Calculated properties

According to r2SCAN, LiKS$_2$O$_7$ (P-1) has a formation energy of -1.80 eV per atom.